Calculated properties

crystal	symmetry	system	experimental value	theory	result
LiCu3Si	Fm-3m	-	-	r²SCAN	calculated density 6.00 g/cm³; formation energy with respect to competing phases 50 meV per atom; cohesive energy per atom 3.72 eV atom⁻¹; density of states at the Fermi energy 0.28 per eV per atom
OsO2	P42/mnm	-	density = 11.4 g/cm³ (tetragonal, 298 K), cohesive energy = 5.47 eV per atom (heats of formation)	r²SCAN	calculated density 11.59 g/cm³; formation energy with respect to competing phases -112 meV per atom; cohesive energy per atom 5.65 eV atom⁻¹; density of states at the Fermi energy 0.35 per eV per atom
monoclinic BaY(BO₃)(CO₃)	P2₁/m	-	-	r²SCAN	calculated density 4.40 g/cm³; cohesive energy per atom 6.59 eV atom⁻¹
monoclinic SrLaVTcO₆	Pc	-	-	r²SCAN+U	calculated density 6.39 g/cm³; formation energy with respect to competing phases 4 meV per atom
tetragonal rubidium ozonide	I4/mcm	-	-	r²SCAN	calculated density 2.95 g/cm³; formation energy with respect to competing phases 50 meV per atom; cohesive energy per atom 2.98 eV atom⁻¹
hexagonal KFeSiO₄	P6₃	-	-	r²SCAN+U	calculated density 2.89 g/cm³; formation energy with respect to competing phases -11 meV per atom
trigonal NaTi₆H₂Cl₁₄	P3̄m1	-	-	r²SCAN+rVV10	calculated density 2.71 g/cm³; formation energy with respect to competing phases 73 meV per atom; cohesive energy per atom 4.06 eV atom⁻¹; density of states at the Fermi energy 0.37 per eV per atom
LiBaPO4	P63	-	-	PBE	calculated density 3.91 g/cm³; formation energy with respect to competing phases -6 meV per atom; cohesive energy per atom 5.48 eV atom⁻¹
tetragonal Tl₂MnPdF₆	P4/mmm	-	-	r²SCAN+U	calculated density 7.29 g/cm³; formation energy with respect to competing phases 22 meV per atom
trigonal Cs₂Ce(PO₄)₂	P3̄	-	-	r²SCAN	calculated density 3.74 g/cm³; cohesive energy per atom 5.46 eV atom⁻¹
orthorhombic dirubidium oxide	Pnma	-	Rb2O (Fm-3m): density = 4 g/cm³, cohesive energy = 2.58 eV per atom (heats of formation)	r²SCAN	calculated density 4.35 g/cm³; cohesive energy per atom 2.49 eV atom⁻¹
Na5Co2H13	Amm2	-	-	PBE	calculated density 2.07 g/cm³; formation energy with respect to competing phases 0 meV per atom; cohesive energy per atom 2.43 eV atom⁻¹
K2Co2F9	P3m1	-	-	r²SCAN+U	calculated density 3.27 g/cm³; formation energy with respect to competing phases 95 meV per atom
tetragonal FeCo₃	P4/mmm	-	-	r²SCAN	calculated density 8.63 g/cm³; formation energy with respect to competing phases 14 meV per atom; cohesive energy per atom 4.81 eV atom⁻¹; density of states at the Fermi energy 0.85 per eV per atom
orthorhombic Rb₂LiAs	Cmcm	-	-	r²SCAN+rVV10	calculated density 3.17 g/cm³; formation energy with respect to competing phases -8 meV per atom; cohesive energy per atom 2.16 eV atom⁻¹
tetragonal vanadium antimonate	I4₁md	-	VSbO4 (P42/mnm): density = 5980 kg/m³	r²SCAN+rVV10	calculated density 6.00 g/cm³; formation energy with respect to competing phases -5 meV per atom; cohesive energy per atom 5.33 eV atom⁻¹
monoclinic CoSnF₄	C2/c	-	-	r²SCAN+U	calculated density 5.22 g/cm³
monoclinic NaLaCoWO₆	P2₁	-	-	r²SCAN+U	calculated density 6.86 g/cm³; formation energy with respect to competing phases -10 meV per atom
orthorhombic LuCoAl₂	Cmcm	-	-	r²SCAN	calculated density 7.17 g/cm³; formation energy with respect to competing phases 10 meV per atom; cohesive energy per atom 4.56 eV atom⁻¹; density of states at the Fermi energy 0.67 per eV per atom
orthorhombic TlCa₂LuO₅	Cmc2₁	nonmagnetic calculation	-	r²SCAN	calculated density 7.16 g/cm³; cohesive energy per atom 5.45 eV atom⁻¹
tetragonal UTa₅Ga₄	P4/m	-	-	r²SCAN	calculated density 13.54 g/cm³; formation energy with respect to competing phases 185 meV per atom; cohesive energy per atom 5.82 eV atom⁻¹; density of states at the Fermi energy 0.58 per eV per atom
Zn(OH)2	R-3m	-	Zn(OH)2 (orthorhombic, P212121): density = 3.05 g/cm³ (298 K)	r²SCAN+rVV10	calculated density 4.01 g/cm³; cohesive energy per atom 3.69 eV atom⁻¹
tetragonal MnAlSi	P4mm	-	-	PBE	calculated density 4.97 g/cm³; formation energy with respect to competing phases 58 meV per atom; cohesive energy per atom 4.32 eV atom⁻¹; density of states at the Fermi energy 0.25 per eV per atom
AgTiF6	P21/c	-	-	r²SCAN+U	calculated density 4.17 g/cm³; formation energy with respect to competing phases 68 meV per atom
rhombohedral NaGd₃As₂S₂	R3̄m	-	-	r²SCAN+rVV10	calculated density 6.11 g/cm³; formation energy with respect to competing phases 11 meV per atom; cohesive energy per atom 5.21 eV atom⁻¹
SrCoGe	Pnma	-	-	r²SCAN	calculated density 5.04 g/cm³; formation energy with respect to competing phases 173 meV per atom; cohesive energy per atom 3.77 eV atom⁻¹
MgBeH4	I-4	-	-	r²SCAN	calculated density 0.94 g/cm³; formation energy with respect to competing phases 35 meV per atom; cohesive energy per atom 2.62 eV atom⁻¹
Sr2FeF6	Cmce	-	-	PBE	calculated density 4.01 g/cm³; formation energy with respect to competing phases 36 meV per atom; cohesive energy per atom 4.91 eV atom⁻¹
tetragonal SrSiAs₂	I4̄2d	-	-	r²SCAN+rVV10	calculated density 4.40 g/cm³; cohesive energy per atom 3.98 eV atom⁻¹
tetragonal Tl₂ZnGeTe₄	I4̄2m	-	-	r²SCAN+rVV10	calculated density 7.21 g/cm³; formation energy with respect to competing phases -6 meV per atom; cohesive energy per atom 2.88 eV atom⁻¹
rhombohedral Li₃Tl₂F₇	R3m	-	-	r²SCAN	calculated density 5.70 g/cm³; formation energy with respect to competing phases 57 meV per atom; cohesive energy per atom 3.79 eV atom⁻¹
orthorhombic LiFeSiO₄	Imma	-	-	r²SCAN	calculated density 4.03 g/cm³; formation energy with respect to competing phases 89 meV per atom; cohesive energy per atom 5.52 eV atom⁻¹